Computed values

formula	system	theory	remark	result
[ZnCl3(OH)]²⁻ in aqueous solution	singlet, tetrahedral structure	ωB97M-V/SMD//B3LYP-D4 with no outer waters	-	orbital energy of the HOMO -9.489 eV; orbital energy of the possibly diffuse LUMO 0.962 eV; continuum solvation energy -758.6 kJ mol⁻¹; total dipole moment (COM origin) 1.85 D
aqueous species Bi(NH3)(OH)(H2O)5²⁺	distorted pentagonal bipyramidal, singlet	ωB97M-V/SMD//B3LYP-D4 with no outer waters	-	orbital energy of the HOMO -10.720 eV; orbital energy of the possibly diffuse LUMO 0.499 eV; continuum solvation energy -889.5 kJ mol⁻¹; total dipole moment (COM origin) 8.61 D
[SrCl(OH)(H2O)5] in water	distorted pentagonal bipyramidal, singlet	ωB97M-V/SMD//B3LYP-D4 with no outer waters	-	orbital energy of the HOMO -9.637 eV; orbital energy of the possibly diffuse LUMO 0.382 eV; continuum solvation energy -203.8 kJ mol⁻¹; dipole moment 18.30 D
aqueous C6H5O7³⁻	singlet, protonated at alcohol O; ligand, in any protonation state: citrate	ωB97M-V/SMD//B3LYP-D4 with no outer waters	-	orbital energy of the HOMO -9.117 eV; orbital energy of the possibly diffuse LUMO 1.081 eV; continuum solvation energy -1658.4 kJ mol⁻¹; total dipole moment (COM origin) 4.81 D
C2H2O4 (solvent: water)	singlet, protonated at carboxyl O ×2; ligand, in any protonation state: oxalate	ωB97M-V/SMD//B3LYP-D4 with no outer waters	-	orbital energy of the HOMO -10.830 eV; orbital energy of the possibly diffuse LUMO 0.260 eV; continuum solvation energy -45.9 kJ mol⁻¹; dipole moment 4.28 D
aqueous [Ru(HPO4)(H2O)5]⁺	octahedral, doublet, ligand bound by 1 phosphoryl O, protonated at phosphoryl O; ligand, in any protonation state: phosphate	ωB97M-V/SMD//B3LYP-D4 with no outer waters	-	orbital energy of the HOMO -9.766 eV; orbital energy of the possibly diffuse LUMO -1.149 eV; continuum solvation energy -507.1 kJ mol⁻¹; total dipole moment (COM origin) 24.38 D
aqueous-phase [Co(C3H5O3)(H2O)5]+	octahedral, quartet, ligand bound by 1 carboxyl O, protonated at alcohol O; ligand, in any protonation state: L-lactate	ωB97M-V/SMD//B3LYP-D4 with no outer waters	-	orbital energy of the HOMO -10.090 eV; orbital energy of the possibly diffuse LUMO 0.459 eV; continuum solvation energy -388.0 kJ mol⁻¹; total dipole moment (COM origin) 17.50 D
[ZrF(OH)3(H2O)2] in water	distorted octahedron, spin multiplicity 1	ωB97M-V/SMD//B3LYP-D4 with no outer waters	-	orbital energy of the HOMO -10.844 eV; orbital energy of the possibly diffuse LUMO 0.544 eV; continuum solvation energy -198.6 kJ mol⁻¹; dipole moment 15.30 D
[TiF3(OH)(H2O)2] in water	distorted octahedron, spin multiplicity 1	ωB97M-V/SMD//B3LYP-D4 with no outer waters	-	orbital energy of the HOMO -11.850 eV; orbital energy of the possibly diffuse LUMO 0.225 eV; continuum solvation energy -120.4 kJ mol⁻¹; dipole moment 10.22 D
aqueous species Hf(SO4)(H2O)7²⁺	square antiprismatic, singlet, ligand bound by 1 sulfuryl O; ligand, in any protonation state: sulfate	ωB97M-V/SMD//B3LYP-D4 with no outer waters	-	orbital energy of the HOMO -10.468 eV; orbital energy of the possibly diffuse LUMO 0.293 eV; continuum solvation energy -1252.6 kJ mol⁻¹; total dipole moment (COM origin) 35.41 D
aqueous species Cu(CH4N2S)(H2O)5²⁺	octahedral, doublet, ligand bound by 1 S; ligand, in any protonation state: thiourea	ωB97M-V/SMD//B3LYP-D4 with no outer waters	a structure keeps a stray imaginary mode	orbital energy of the HOMO -9.454 eV; orbital energy of the possibly diffuse LUMO -1.356 eV; continuum solvation energy -836.0 kJ mol⁻¹; total dipole moment (COM origin) 8.81 D
[MoO2(C2H2O3)(OH)(H2O)]- in aqueous media	distorted octahedral, singlet, ligand bound by 1 alcohol O and 1 carboxyl O; ligand, in any protonation state: glycolate	ωB97M-V/SMD//B3LYP-D4 with no outer waters	-	orbital energy of the HOMO -9.907 eV; orbital energy of the possibly diffuse LUMO 0.382 eV; continuum solvation energy -283.6 kJ mol⁻¹; total dipole moment (COM origin) 5.36 D